First-principles data

Task: estimate the ωB97M-V/SMD//B3LYP-D4 result for the oxidative attack of H2O2 together with HCl on the Si–Si bond of the silicon model cluster SiHF2-SiH3 in water (+3 explicit H2O, [preassociated etchant] = 1 M, stepwise oxidation) (remark: this method missed its lab check).
Answer: in vacuo electronic energy contribution to the free energy of activation at 25 °C 72.9 kJ/mol, continuum solvation contribution to the Gibbs energy of activation at 25 °C -49.3 kJ/mol, contribution of the zero-point energy change to the free energy of activation at 25 °C 1.3 kJ/mol, ΔH_therm contribution to ΔG‡(25 °C) -0.3 kJ/mol and -TΔS term in the Gibbs free energy barrier at 25 °C 52.4 kJ/mol

Task: estimate the DD-r2SCAN result for a vacancy of Se next to a vacancy of Se in zinc-blende ZnSe (F-43m) (in its lowest form at each charge) (remark: the pair may not be bound; not checked against measurements).
Answer: V_rel (q = +4, E_F = VBM) 55.4 Å3, ΔV_rel (q = +4, E_F = E_C) 100.3 Å3, minimum dE_f/dε over defect orientations for biaxial tensile strain in the (001) plane, q = +4, E_F at the VBM -192 meV/%, (dE_f/dε_∥)_max over orientations, (001) biaxial strain, tension positive, q = +4, E_F = E_VBM -188 meV/%, strain sensitivity of the defect formation energy under [110] uniaxial tensile stress, signed minimum over orientations (q = +4, Fermi level at VBM) -102 meV/% and upper limit over orientations of the formation energy vs. tensile strain slope, uniaxial stress along [110], charge +4, Fermi energy at the valence band edge -88 meV/%

Q: What does harmonic transition-state theory on RPBE//rev-vdW-DF2 give for the reaction Co(EtCp)2* → Co(EtCp)* + (EtCp)* on Si-terminated CoSi2(111) precovered with 4.7 I per nm² (supercell area of 1.49 nm²) (remark: includes a transfer of charge that depends on the cell, and is probably overstated; DFT didn't follow the whole path; may be too fast, as any rise to the separated fragments isn't counted)?
A: The log10 of the forward rate constant in s⁻¹ at 200 °C is -16.4, the log10 of the forward rate constant in s⁻¹ at 300 °C is -11.1 and the log10 of the forward rate constant in s⁻¹ at 400 °C is -7.4.

Q: What does DFT (r2SCAN) give for Pbcn-phase HfO2 with Al and V substituting 6.25% and 6.25% of the cations, respectively (σ = 0, single SQS configuration, Hf28Al2V2O64) (remark: not checked against measurements)?
A: The shortest edge length of the pseudo-cubic unit cell is 4.855 Å, the intermediate pseudocubic lattice constant is 5.158 Å and the longest pseudocubic lattice parameter is 5.685 Å.

Task: estimate the DFT (r2SCAN) result for heavily doped CdTe (F-43m) with 3.12% substitution of Cd by Al ([Al] = 4.5×10²⁰ cm⁻³) (neutral dopant repeated periodically, cell clamped at the dopant-free r2SCAN+rVV10 lattice, SO coupling ignored) (remark: not checked against measurements).
Answer: free-electron-to-donor ratio n/N_D 1

Q: What does r2SCAN with HSE06 band edges give for a vanadium atom occupying a niobium lattice site in ferroelectric lithium niobate (remark: less sure for a partly filled d or f shell; the carriers may be the host's own; a charge may not be stable; the host's gap is unsure; this method missed its lab check)?
A: The (4+/3+) defect level above the top of the valence band is 1.00 eV, the (4+/3+) defect level below the bottom of the conduction band is 4.03 eV, the (3+/2+) defect level above the top of the valence band is 1.15 eV, the (3+/2+) defect level below the bottom of the conduction band is 3.88 eV, the (2+/0) defect level above the top of the valence band is 1.23 eV and the (2+/0) defect level below the bottom of the conduction band is 3.80 eV.

Task: estimate the harmonic transition-state theory on RPBE//rev-vdW-DF2 result for the step SiH2I2* → SiH2I* + I* on I-precovered CsCl-type RuSi(110) (Ru/Si termination, 5.1 I nm⁻²) (supercell area of 0.97 nm²) (remark: the barrier may be too low, as DFT didn't follow the whole path; the reactant is unbound in this method, so this means little).
Answer: log10 of the forward rate constant in s⁻¹ at 200 °C 1.0, log10 of the forward rate constant in s⁻¹ at 300 °C 3.0 and log10 of the forward rate constant in s⁻¹ at 400 °C 4.4

Task: estimate the DFT (r2SCAN) result for an O atom (bonded to 1 In and 2 Ga; 3.67 Å from the defect) at interstitial H (charge +1; as a hydroxyl; nearest metals In at 2.6 Å, Zn at 2.7 Å, In at 2.8 Å, Zn at 2.9 Å and In at 3.0 Å) in amorphous InGaZnO_x (In/Ga/Zn molar ratio 1/2/1) (remark: such values missed their lab check; a learned potential made the glass).
Answer: NQCC C_Q for ¹⁷O 4.70 MHz and η (EFG) 0.82

Q: What does hybrid DFT (HSE06) give for N_O + F near the interface of amorphous HfO2 on amorphous In2O3 (at a depth of 0.6 Å in amorphous In2O3 from interface 1) (remark: one site in one model)?
A: The total spin moment in charge state +2 is 2 Bohr magnetons and the maximum Hirshfeld spin moment on a single atom (N), charge state +2 is 1.01 Bohr magnetons.

Q: What does PBEsol on r2SCAN+rVV10 geometries give for an unsupported (101) nanosheet comprising 8 cationic layers of orthorhombic Pca21-ZrO2 (polarization along c, HF adsorbed on both sides, 1 per side per 37 Å² surface cell) (remark: not checked against measurements)?
A: The bulk energy of the parent phase with respect to monoclinic P21/c bulk is 52.3 meV per cation.

Task: estimate the DD-r2SCAN result for a Ni_B center in cubic BN (boron nitride) (F-43m, No. 216) (M_tot = 2 μ_B at q = +1, M_tot = 3 μ_B at q = 0) (remark: from an extrapolated curve; such barriers missed their lab check, and real ones can be far lower).
Answer: hole capture barrier E_b (classical, CCD, initial charge state q = 0) 0.00 eV

Q: What does LC-ωPBE-D3(BJ)/SMD//B3LYP-D4 give for the breaking of the Al-N bond in a cluster model of AlN, AlCl2(H2O)-NHAl(OH)2(H2O), on reaction with HF in the aqueous phase (1 M etchant, 3 more waters treated explicitly, bond from the metal to the incoming group forms first) (remark: this method missed its lab check; the change with temperature is unreliable; the metal has fewer neighbors than in many solids, so may react far more easily than its film; the metal may hold too few waters; ωB97M-V's barriers on metals are below measured ones; forms with a further bridge, which can be much lower, were left out)?
A: The log10 of the pseudo-first-order Eyring rate constant per bond in s⁻¹ at 80 °C and 1 mol/L etchant is 3.4.